Simulation summary

crystal; case; theory; remark; result
In-Ga-Zn oxide (amorphous, 1:4:1 metal atomic ratio); O atom (neighbours Ga at 1.90 Å (which has 4 O), Ga at 1.91 Å (5 O), In at 2.18 Å (5 O)), defect-free, quenched sample 5, 1 eV broadening, energy scale calibrated to ZnO's measured peak; r²SCAN with half a core hole; "not checked against measurements; a learned potential made the glass"; "cross section at the 1st of 2 maxima in the O K-edge NEXAFS spectrum 1.20 Mb; O K-edge XAS peak cross-section (peak 2 of 2) 0.73 Mb"
amorphous InGaZnO4 of low density (4.75 g/cm³); mean spectrum of 8 random O atoms, defect-free, quenched sample 6, 1 eV broadening, energy scale calibrated to ZnO's measured peak; LAK with a full core hole on r²SCAN geometries; "not checked against measurements; a learned potential made the glass"; "cross section at the 1st of 2 maxima in the O K-edge NEXAFS spectrum 0.84 Mb; O K-edge XAS peak cross-section (peak 2 of 2) 0.67 Mb"
non-crystalline In-Zn oxide of metal composition In:Zn = 2:1; "O atom (neighbours In at 2.09 Å (which has 5 O), In at 2.15 Å (6 O), In at 2.18 Å (5 O), In at 2.31 Å (6 O); 2.48 Å from the defect) at an O vacancy (charge +2; the missing O was bonded to 4 In; nearest metals In at 2.1 Å, In at 2.3 Å, In at 2.5 Å, In at 2.6 Å and In at 3.3 Å), 1 eV broadening, energy scale calibrated to ZnO's measured peak"; r²SCAN with a full core hole; "not checked against measurements; a learned potential made the glass"; "cross section at the 1st of 3 maxima in the O K-edge NEXAFS spectrum 0.94 Mb; O K-edge XAS peak cross-section (peak 2 of 3) 0.64 Mb; O K-edge NEXAFS cross section at the 3rd of 3 maxima 0.84 Mb"
non-crystalline Ga-Zn oxide of metal composition Ga:Zn = 2:1; O atom (neighbours Zn at 1.86 Å (which has 4 O), Ga at 1.89 Å (5 O), Ga at 1.92 Å (5 O)), defect-free, quenched sample 5, 1 eV broadening, energy scale calibrated to ZnO's measured peak; LAK with a full core hole on r²SCAN geometries; "not checked against measurements; a learned potential made the glass"; "cross section at the 1st of 3 maxima in the O K-edge NEXAFS spectrum 1.28 Mb; O K-edge XAS peak cross-section (peak 2 of 3) 0.84 Mb; O K-edge NEXAFS cross section at the 3rd of 3 maxima 0.45 Mb"
non-crystalline Ga-Zn oxide of metal composition Ga:Zn = 1:5; O atom (neighbours Ga at 1.85 Å (which has 4 O), Zn at 1.98 Å (4 O), Zn at 1.98 Å (4 O), Zn at 2.33 Å (5 O)), defect-free, quenched sample 7, 1 eV broadening, energy scale calibrated to ZnO's measured peak; r²SCAN with half a core hole; "not checked against measurements; a learned potential made the glass"; "cross section at the 1st of 2 maxima in the O K-edge NEXAFS spectrum 1.24 Mb; O K-edge XAS peak cross-section (peak 2 of 2) 0.49 Mb"